LaCuZn (Pnma); DFT (r2SCAN); density ρ 7.12 g cm⁻³; energy relative to the most stable decomposition products 7 meV/atom; cohesive energy per atom 3.39 eV per atom; N(EF) 0.57 per eV per atom
Mg4Mn4Fe3H22 (#215); DFT (r2SCAN); calculated bandgap 1.94 eV
romarchite (SnO); HSE06 with spin-orbit coupling; minimum direct gap minus fundamental gap from HSE06 with spin-orbit coupling 2.32 eV; decrease in the HSE06 bandgap on including SOC 0.01 eV
MgCr2Pt8Cu (#123); hybrid DFT (HSE06); calculated bandgap 0.00 eV
CaCu2O3 (#59); r²SCAN+U+rVV10; calculated bandgap 1.84 eV
CuNi3As8O16 (#21); DFT (r2SCAN); shear modulus 27 GPa; Young modulus 72 GPa
HgZn3P8 (#7), neutral Zn vacancy, zinc chemical potential at its upper limit; DFT (r2SCAN); E_f 2.48 eV
BaCo2(AsO4)2 (R-3); r²SCAN+U; shear modulus 41 GPa; Young modulus 102 GPa